Simulation summary

Q: What does DFT-HSE06 give for Tl2ThTe3 [C2/m]?
A: The theoretical lowest direct bandgap is 2.18 eV and the theoretical band gap including spin-orbit coupling is 1.60 eV.

Q: What does r2SCAN+rVV10 give for Mg3Ag2 [I4/mmm]?
A: The elongation ratio of the Wulff shape is 1, the flatness of the Wulff polyhedron is 1.18, the relative area of the most exposed facet family in the Wulff construction is 36 %, the area-weighted mean surface energy from the Wulff construction is 1.04 J/m², the ΔEf (5 nm particle) is -0.006 eV atom⁻¹ and the sphericity of the Wulff shape is 0.95.

Task: estimate the r2SCAN+rVV10 result for Cs2Pd3Te4 [Fmmm].
Answer: theoretical density 6.18 g/cm³, formation energy with respect to competing phases -35 meV/atom and E_coh per atom 3.52 eV atom⁻¹

Q: What does r2SCANh give for Er3Cu3Sb4 [I-43d]?
A: The ΔHf is -0.86 eV atom⁻¹.

Q: What does DFT-r2SCAN give for ErIr3B2 [P6/mmm]?
A: The compression modulus is 269 GPa.

Task: estimate the DFT-HSE06 result for Ag2InGaTe4 [I-4].
Answer: ΔHf -0.41 eV atom⁻¹

Q: What does DFT-r2SCAN give for a (103)-oriented Nd3SbSe2 surface [Immm]?
A: The surface energy per unit area is 0.53 J/m².

Q: What does DFT-r2SCAN give for TbAl2Si2 [P-3m1] (remark: 4f levels left out)?
A: The theoretical Eg is 0.00 eV.

Task: estimate the DFT-HSE06 result for PbY2Te4 [P2/m].
Answer: theoretical lowest direct bandgap 1.74 eV and theoretical band gap including spin-orbit coupling 1.33 eV

Task: estimate the r2SCANh result for Sr16SnGe7O32 [P1].
Answer: ΔHf -2.72 eV atom⁻¹

Q: What does DFT-HSE06 give for PbIn2O5 [Cmcm]?
A: The theoretical lowest direct bandgap is 1.74 eV and the theoretical band gap including spin-orbit coupling is 1.58 eV.

Q: What does DFT-r2SCAN give for Fe3Pd [Fm-3m]?
A: The ΔHf is 0.01 eV atom⁻¹.